First-principles data

At the PBEsol ΔSCF on r2SCAN+rVV10 geometries level, a surface O atom (bonded to Si, and to Zn of the adsorbate; 0.4 Å below the adsorbate-free surface's top heavy atom) beside the adsorbed product of the step O-ZnCl* + H → O-Zn* + HCl (earlier: ZnCl2 binds at O-H and loses Cl as HCl) on low-cristobalite SiO2 (101) facet terminated by single silanols at 4.9/nm² (surface coverage 0.61 nm⁻²) (remark: its lab check passed, but had no case like this; the product may have lower forms) shows an O 1s binding energy (referenced to the vacuum level of the adsorbate-free surface, calibrated to one measured line) of 536.45 eV and a ΔBE(O 1s) vs. the substrate peak of -1.49 eV.

According to PBEsol ΔSCF on r2SCAN+rVV10 geometries, a surface O atom (bonded to 2 Hf, and to W of the adsorbate; 0.2 Å above the adsorbate-free surface's top heavy atom) beside the adsorbed product of the step WF6 → WF5* + F* on clean (-111) face of HfO2 in the monoclinic phase (surface coverage 0.76 nm⁻²) (remark: its lab check passed, but had no case like this; the product may have lower forms) has an O 1s binding energy (referenced to the vacuum level of the adsorbate-free surface, calibrated to one measured line) of 536.37 eV and a ΔBE(O 1s) vs. the substrate peak of 0.72 eV.